Computed values

Within DD-r²SCAN, Cu on Ga's site in CuAu-I ordered InGaAs2 (P-4m2) (an ordered alloy, in its lowest form at each charge) (remark: not checked against measurements) is found to have a lowest principal value of the elastic dipole (positive if it expands the crystal) (charge -2, Fermi level at the valence band top) of -3.3 eV, a middle principal value of the elastic dipole (positive if it expands the crystal) (charge -2, Fermi level at the valence band top) of -3.3 eV and a highest principal value of the elastic dipole (positive if it expands the crystal) (charge -2, Fermi level at the valence band top) of 1.4 eV.

Within HSE06, the V_Sn-Hᵢ complex in cassiterite (SnO₂) (most stable geometry for each charge state) (remark: the supercell may bias an open shell's anisotropy; not checked against measurements) is found to have a lowest principal value of the elastic dipole (positive if it expands the crystal) (charge -2, Fermi level at the valence band top) of 2.4 eV, a middle principal value of the elastic dipole (positive if it expands the crystal) (charge -2, Fermi level at the valence band top) of 7.5 eV and a highest principal value of the elastic dipole (positive if it expands the crystal) (charge -2, Fermi level at the valence band top) of 15.2 eV.

Within r2SCAN, Ta_Ti in hexagonal close-packed Ti (remark: the same calculation in PBEsol missed its lab check) is found to have a lowest principal value of the elastic dipole (positive if it expands the crystal) of 0.3 eV, a middle principal value of the elastic dipole (positive if it expands the crystal) of 0.3 eV and a highest principal value of the elastic dipole (positive if it expands the crystal) of 1.6 eV.

The N_O-Cuᵢ complex in alpha-Al₂O₃ (No. 167) (most stable geometry for each charge state) was studied in HSE06 (remark: the supercell may bias an open shell's anisotropy; not checked against measurements), where its lowest principal value of the elastic dipole (positive if it expands the crystal) (charge +2, Fermi level at the valence band top) equals 9.3 eV, its middle principal value of the elastic dipole (positive if it expands the crystal) (charge +2, Fermi level at the valence band top) equals 10.2 eV and its highest principal value of the elastic dipole (positive if it expands the crystal) (charge +2, Fermi level at the valence band top) equals 41.5 eV.